According to PBEsol on r2SCAN+rVV10 geometries, an unsupported (001) nanosheet comprising 6 cationic layers of t-HfO₂ (P42/nmc) (orientation given for a 3.6 × 3.6 × 5.2 Å bulk cell, each surface carrying 1 adsorbed HCl per 25 Å²) (remark: not checked against measurements; the film left that phase as it relaxed, and what it became depends on the search; sensitive to the arrangement of H) has an absolute value of the vacuum-level discontinuity across the film of 0.00 eV. According to ωB97X-D3(BJ), gaseous MoH(SiH2Cl)CpCl(CO)2 has a μ_tot of 5.24 D. At the r2SCAN meta-GGA level, an O atom (bonded to 3 Ga and 1 Zn at 1.89 to 2.41 Å) in amorphous Ga-Zn oxide (Ga:Zn = 2:1) (defect-free, quenched sample 7) (remark: such values missed their lab check; a learned potential made the glass) shows a NQCC C_Q for ¹⁷O of 3.44 MHz and an electric-field-gradient (EFG) asymmetry η of 0.54. According to PBEsol on r2SCAN geometries, a substitutional Ga impurity at the Nb site in niobium mononitride in P6̄m2, hexagonal (remark: not checked against measurements) has a dissolution energy of Ga with elemental bulk Ga and Nb as reference states of 4.01 eV. According to LDA on r2SCAN+rVV10 geometries, an isolated GaN(0001) slab of 6 cation planes built from the P6_3mc wurtzite phase ((2×2) surface cell of 35 Å², F⁻ added to the positive face and H⁺ to the negative face, 1 of each) (remark: not checked against measurements; the relaxation didn't fully converge; unsure, as the film's gap is nearly or fully closed in r2SCAN+rVV10; without spin, though a triplet is lower in r2SCAN+rVV10; it may have no barrier to the lower form; sensitive to the arrangement of H; only metastable) has a vacuum level offset ΔE_vac (positive polar face minus negative polar face) of -0.52 eV. At the rev-vdW-DF2 level, the conversion of adsorbed CH₃CH(CH₃)OH to adsorbed CH₃CH(CH₃)O plus adsorbed hydrogen on Ru(0001) covered beforehand by 2.9 TMM per nm² (1.02 nm² cell, tmm: trimethylenemethane) (remark: this method missed its lab check on clean surfaces' barriers; it binds differently on the clean surface) shows an E_TS(covered) − E_TS(clean), both relative to the gas phase of 0.81 eV. At the DFT-LDA level, wurtzite-type AlN with zinc substituted on 16.7% and silicon on 16.7% of the cation sites ((0001) epitaxial film, biaxial strain of -2%, alloy modelled by one Al₃₂Zn₈Si₈N₄₈ SQS, spatially uniform P reversal passing through hexagonal BN-like layers) (remark: not checked against measurements) shows a ferroelectric switching barrier of 621.0 meV per formula unit, an energy of the switched state referenced to the as-built state, dopants staying on the same sites of 0.5 meV per formula unit and a P_s = ΔP/2 along the c axis of 149.6 μC/cm2. According to binary-encounter-Bethe (BEB) theory on G0W0 levels//ωB97X-D3(BJ), gaseous In(NMe2)2 (name: bis(dimethylamido)indium) (remark: not checked against measurements) has an electron kinetic energy at the ionisation cross-section peak (E_peak) of 72 eV. At the HSE06 ΔSCF on r2SCAN geometries level, an O atom (neighbours Ga at 1.85 Å (which has 3 O), Zn at 2.00 Å (4 O), Zn at 2.02 Å (4 O), Zn at 2.30 Å (4 O); 2.56 Å from the defect) at an O vacancy holding one H (charge +1; as H on metal; the missing O was bonded to 1 Ga and 3 Zn; nearest metals Ga at 1.7 Å, Zn at 2.0 Å, Zn at 2.3 Å, Zn at 2.4 Å and Zn at 3.4 Å) in Ga-Zn-O in the amorphous phase (Ga:Zn at. ratio 1:5) (remark: not checked against measurements; a learned potential made the glass; without the cell's charged background, about 0.2 eV higher per unit of positive charge) shows an O 1s XPS binding energy shift vs. the mean over O atoms in the defect-free film of 0.57 eV. At the LAK on r2SCAN geometries level, a Ga atom (bonded to 5 O; 3.78 Å from the defect) at an O vacancy (charge 0; the missing O was bonded to 1 In and 2 Ga; nearest metals In at 1.4 Å, Ga at 1.5 Å, Ga at 2.5 Å, In at 3.4 Å and Ga at 3.6 Å) in In-Ga-O in the amorphous phase (In:Ga at. ratio 1:5) (remark: such values missed their lab check; a learned potential made the glass; the sign means little, as η is near 1) shows a ⁷¹Ga quadrupole coupling C_Q (eQV_zz/h) of -5.7 MHz. At the rev-vdW-DF2 level, the bond-breaking step CH₃OH* → CH₃O* + H* on chlorine-precovered molybdenum (110), 5.3 Cl nm⁻² (cell cross-section 1.12 nm^2) (remark: not checked against measurements) shows a Δ_rE for separately adsorbed species of -1.20 eV. According to PBEsol on HSE06 geometries, Be on Si's site next to Ti on Si's site in 4H-SiC in P63mc (4H polytype, charge 0, spin 1, on the hexagonal site of Si and the quasi-cubic site of Si, about Cs symmetry, nucleus: Be with 4 C at 1.79 to 2.05 Å, part of the defect, 2.04 Å from the atom with the most spin) has a ⁹Be Fermi contact parameter of 1.70 MHz, a ⁹Be dipolar HFC constant A_dip (A∥ = A_iso + 2A_dip) of 0.50 MHz, a ⁹Be quadrupole coupling constant of -1.07 MHz and a spin-up minus spin-down electron count in the atom's Voronoi cell of 0.093 electrons. At the r2SCAN on HSE06 geometries level, a substitutional Mg impurity at the Si site complexed with a substitutional Sn impurity at the Si site in α-quartz silicon dioxide (charge -1, spin 1/2, about C1 symmetry, nucleus: O with 1 Sn at 1.93 Å and 1 Mg at 2.01 Å, with the most spin) (remark: HSE06, which gave the structure, may spread the hole too far; in a test radical the isotropic part was over 25% off the all-electron value) shows a ¹⁷O A_iso of -83.7 MHz and a ¹⁷O dipolar hyperfine coupling T (A∥ = a_iso + 2T) of -90.7 MHz. At the r2SCAN on HSE06 geometries level, a substitutional Si impurity at the Y site in bixbyite yttrium(III) oxide (charge 0, spin 1/2, on the Y site with 6 O at a mean 2.28 Å, about C1 symmetry, nucleus: O with 4 Y at 2.25 to 2.30 Å, 4.2 Å from the atom with the most spin) (remark: this charge is never the stable one) shows a C_Q(¹⁷O) of -0.89 MHz and a spin-up minus spin-down electron count in the atom's Voronoi cell of 0.035 electrons. According to r2SCAN+rVV10, the etch step (*Br)(*P)GaBr2 → the surface without it + GaBr3(g) (GaBr3 leaving; once the site has reacted with 3 Br2) on clean GaP(110) surface (1.25 nm^2 surface supercell) has a zero-point correction to the reaction energy to the separated products of -0.03 eV. According to DD-RSH-CAM, the P interstitial in AlGaSb₂ in P4̄m2, tetragonal (ordered phase of the alloy) (remark: a lower state may be missing; a charge may not be stable; this method missed its lab check on levels) has a zero-phonon line for electron capture in charge state 0 of 0.68 eV, a relaxation energy for electron capture in charge state 0 of 0.15 eV, an average phonon energy ⟨ħω⟩ for electron trapping at a defect of charge 0 of 25 meV, a lower limit of the Huang-Rhys parameter for electron capture at q = 0 of 6.3, a classical barrier for electron capture by multiphonon emission at a center of charge 0 of 0.45 eV and a peak photon energy emitted if electron capture by the 0 charge state is radiative of 0.53 eV. At the transition-state theory on rev-vdW-DF2//r2SCAN+rVV10 level, the reaction O-TiCl3* + H2O → O-TiCl2(OH)* + HCl (co-reactant's ligand exchange; following O-H* + TiCl4 → O-TiCl3* + HCl; the grafted Ti is bonded to two O and one OH of the surface) on hydroxylated monoclinic ZrO₂(001), with 7.5 bridging OH per nm² (slab area 1.07 nm² per cell) (remark: r2SCAN+rVV10 missed its lab check on barriers; a lower path may exist; the barrier may be largely the molecule's release from another site) shows a log10 surface reaction rate constant (s⁻¹, from the adsorbed state, 400 °C) of 0.8. According to PBEsol on r2SCAN+rVV10 geometries, a free-standing (001) film of 6 cation layers cut from brookite (Pbca) TiO2 (indexed on a 9.2 × 5.4 × 5.1 Å cell, with 1 × (O replaced by 2 Cl) on each face per 50 Å² cell) (remark: not checked against measurements) has a surface formation energy (mean of both faces, relative to the crystal and free HCl and H2O at 0 K) of 0.5 J/m2, a reaction energy relative to the bare film per O replaced by 2 Cl, consuming HCl and releasing H₂O (negative if favorable) of -1.548 eV and an absolute value of the vacuum-level discontinuity across the film of 0.00 eV. At the rev-vdW-DF2 level, Al(CH₃)F* on Al-terminated Ni₂Al₃(101̄1) shows a total net Bader charge summed over the adsorbate atoms of -0.48 e, a work function shift on adsorption at 1 adsorbate per 1.21 nm² of 0.21 eV and a highest-frequency harmonic mode of the adsorbate of 3019 cm-1. At the HSE06 hybrid DFT level, an O vacancy in amorphous In-Zn oxide (In:Zn = 2:1) (mean over 4 sites with 4 In around the O site, Fermi level at the conduction band minimum, against ½O2) (remark: a learned potential made the glass; not checked against measurements) shows a formation energy at charge +2 of 1.64 eV. At the B3LYP-D4/C-PCM with no outer waters level, aqueous-phase [Fe(C₂H₃N₃)₂(OH)(H₂O)₃]2+ (octahedral, sextet, ligand bound by 2 ring N, protonated at ring N ×2; ligand, in any protonation state: 1,2,4-triazole) shows a Fe–N(ring) distance of 2.110 angstrom, a r(Fe-OH) of 1.837 angstrom, a length of the shortest Fe–OH₂ bond of 2.128 angstrom and a max. iron–water bond length r(Fe–O_w) of 2.171 angstrom. According to LAK ΔSCF on r2SCAN geometries, an O atom (neighbours Zn at 1.87 Å (which has 3 O), Zn at 2.06 Å (4 O), In at 2.23 Å (5 O), In at 2.30 Å (5 O); 3.11 Å from the defect) at an O vacancy (charge +2; the missing O was bonded to 2 In and 2 Zn; nearest metals Zn at 2.3 Å, In at 2.3 Å, In at 2.4 Å, Zn at 2.9 Å and Zn at 3.2 Å) in amorphous In-Ga-Zn oxide (In:Ga:Zn = 1:1:2) (remark: not checked against measurements; a learned potential made the glass; includes a lasting rearrangement of the glass; without the cell's charged background, about 0.2 eV higher per unit of positive charge) has an O 1s XPS binding energy shift vs. the mean over O atoms in the defect-free film of 0.45 eV. According to HSE06 (partly with r2SCAN force constants) + T-matrix and Boltzmann transport, Ta on In's site in wurtzite InN in P63mc (charge +2, no free-carrier scattering, 1e20 defects/cm³, averaged over directions) (remark: the same calculation in r2SCAN missed its lab check on dopants that give free carriers; the defect's scattering is probably a little low; from a small supercell, whose images affect the defect strongly) has a lattice thermal conductivity (T = 300 K, boundary mean free path Λ_b = 20 nm) of 10.7 W/mK, a lattice thermal conductivity (T = 300 K, boundary mean free path Λ_b = 100 nm) of 25.0 W/mK and a lattice thermal conductivity (T = 300 K, boundary mean free path Λ_b = 1000 nm) of 48.3 W/mK. According to CCSD(T)//ωB97X-D3(BJ), the gas-phase ion-pair formation e⁻ + In(NMe2)2 → In(NMe2)⁻ + NMe2⁺ (rearranged) + e⁻ (remark: not checked against measurements) has a thermodynamic energy threshold E_thr at 0 K of 6.24 eV.